We ran HSE06 on the (100) facet of Y2RhNiAl (space group Imm2) (d_slab = 8.2 Å) and found that its D(E) averaged from about 0.2 eV below to about 0.2 eV above EF is 0.596 states/eV per atom.

When the (11-20) facet of SnGe3 (space group R-3) (d_slab = 10.3 Å) is calculated with PBEsol, the D(E) averaged from about 0.2 eV below to about 0.2 eV above EF is 0.337 states/eV per atom.

When the (11-20) facet of SrZn3 (space group R-3m) (d_slab = 6.5 Å) is calculated with r2SCAN, the D(E) averaged from about 0.2 eV below to about 0.2 eV above EF is 0.572 states/eV per atom.

When the (110) facet of RuPdP (space group F-43m) (d_slab = 3.9 Å) is calculated with HSE06, the D(E) averaged from about 0.2 eV below to about 0.2 eV above EF is 0.458 states/eV per atom.

When the (0001) facet of Ba3CrN3 (space group P6_3/m) (d_slab = 13.5 Å) is calculated with r2SCAN, the D(E) averaged from about 0.2 eV below to about 0.2 eV above EF is 0.226 states/eV per atom.

When the (100) surface of Sc2Cu2Zn3 (space group C2/m) (4.2 Å film) is calculated with PBEsol, the D(E) averaged from about 0.2 eV below to about 0.2 eV above EF is 0.767 states/eV per atom.

We ran HSE06 on Ti4C2GeSn (space group P-6m2) and found that its D(E) averaged from about 0.2 eV below to about 0.2 eV above EF is 0.320 states/eV per atom.

We ran HSE06 on BaYCo4P4 (space group P4/mmm) and found that its D(E) averaged from about 0.2 eV below to about 0.2 eV above EF is 0.299 states/eV per atom.

When the (101) facet of Pt2Ag3 (space group I4/mmm) (d_slab = 8.3 Å) is calculated with r2SCAN+SOC, the D(E) averaged from about 0.2 eV below to about 0.2 eV above EF is 0.527 states/eV per atom.

When the (110) facet of Ni2GaSi (space group P4/mmm) (d_slab = 5.9 Å) is calculated with MS-PBEl, the D(E) averaged from about 0.2 eV below to about 0.2 eV above EF is 0.435 states/eV per atom.

When SrCaAuAl (space group Amm2) is calculated with r2SCAN, the D(E) averaged from about 0.2 eV below to about 0.2 eV above EF is 0.793 states/eV per atom and the average vF is 4.417 10⁵ m/s.

We ran LDA on the (100) surface of In3NSb2 (space group I-4m2) (8.4 Å film) and found that its D(E) averaged from about 0.2 eV below to about 0.2 eV above EF is 0.191 states/eV per atom.

When the (100) facet of MgNiIn (space group Pnma) (d_slab = 8.5 Å) is calculated with HSE06, the D(E) averaged from about 0.2 eV below to about 0.2 eV above EF is 0.532 states/eV per atom.

When the (001) surface of Fe2IrRh6 (space group C2/m) (12.9 Å film) is calculated with PBEsol, the D(E) averaged from about 0.2 eV below to about 0.2 eV above EF is 1.373 states/eV per atom, the electron spin polarization in an energy window around EF is 9.18 % and the largest atomic spin magnetic moment is 2.955 μB.

We ran SOGGA on the (100) surface of Y4BiTe3 (space group I4/mmm) (15.3 Å film) and found that its D(E) averaged from about 0.2 eV below to about 0.2 eV above EF is 0.492 states/eV per atom.

We ran LDA on Cs2TcBr6 (space group Fm-3m) and found that its D(E) averaged from about 0.2 eV below to about 0.2 eV above EF is 1.470 states/eV per atom.

When the (010) surface of Pd2Se3 (space group Pbcn) (13.0 Å film) is calculated with r2SCAN+SOC, the D(E) averaged from about 0.2 eV below to about 0.2 eV above EF is 0.572 states/eV per atom.

We ran HSE06 on the (100) surface of Pt4Cu5Al (space group P-1) (8.4 Å film) and found that its D(E) averaged from about 0.2 eV below to about 0.2 eV above EF is 0.243 states/eV per atom.

We ran PBEsol on Mn5Si (space group P4/mmm) and found that its D(E) averaged from about 0.2 eV below to about 0.2 eV above EF is 1.097 states/eV per atom, its electron spin polarization in an energy window around EF is 42.99 %, its modulus of rigidity (Hill average) is 128.6 GPa, its aggregate Young's modulus Y (VRH) is 332.6 GPa, its elastic stiffness constant C11 is 404.9 GPa and its elastic stiffness constant C12 is 175.2 GPa.

When the (110) surface of RuCo2Al3 (space group P4/mmm) (8.2 Å film) is calculated with LDA, the D(E) averaged from about 0.2 eV below to about 0.2 eV above EF is 0.911 states/eV per atom.

We ran PBEsol on the (001) facet of HfNbAg (space group P4/nmm) (d_slab = 9.6 Å) and found that its D(E) averaged from about 0.2 eV below to about 0.2 eV above EF is 1.385 states/eV per atom.

When V5Mo (space group C2/m) is calculated with HISS, the D(E) averaged from about 0.2 eV below to about 0.2 eV above EF is 1.035 states/eV per atom.

When the (001) facet of FeAlGe (space group P4/nmm) (d_slab = 21.9 Å) is calculated with r2SCAN, the D(E) averaged from about 0.2 eV below to about 0.2 eV above EF is 0.497 states/eV per atom.

When the (10-10) facet of ScIrGa (space group P-62m) (d_slab = 12.1 Å) is calculated with TASK, the D(E) averaged from about 0.2 eV below to about 0.2 eV above EF is 0.607 states/eV per atom.

When TiTa2NbC4 (space group I-4m2) is calculated with HSE06, the D(E) averaged from about 0.2 eV below to about 0.2 eV above EF is 0.273 states/eV per atom.

When BaO4 (space group C2/c) is calculated with r2SCAN+rVV10, the D(E) averaged from about 0.2 eV below to about 0.2 eV above EF is 1.103 states/eV per atom.

When the (001) facet of Au2Ga5 (space group C2/c) (d_slab = 4.9 Å) is calculated with HSE06 (remark: doubtful), the D(E) averaged from about 0.2 eV below to about 0.2 eV above EF is 0.354 states/eV per atom.

When the (110) facet of Pb2CdSnTe4 (space group P4mm) (d_slab = 12.6 Å) is calculated with PBEsol, the D(E) averaged from about 0.2 eV below to about 0.2 eV above EF is 0.070 states/eV per atom.

When Hf2TaS3Se3 (space group R3) is calculated with HSEsol+SOC, the D(E) averaged from about 0.2 eV below to about 0.2 eV above EF is 0.329 states/eV per atom.

We ran PBEsol on the (101) surface of Zr4GaSi (space group P4/mcc) (4.1 Å film) and found that its D(E) averaged from about 0.2 eV below to about 0.2 eV above EF is 1.352 states/eV per atom.

When the (100) surface of Ru3Ir (space group Imm2) (6.8 Å film) is calculated with r2SCAN, the D(E) averaged from about 0.2 eV below to about 0.2 eV above EF is 1.246 states/eV per atom.

We ran r2SCAN on YTi2Co2 (space group I4/mmm) and found that its D(E) averaged from about 0.2 eV below to about 0.2 eV above EF is 0.744 states/eV per atom.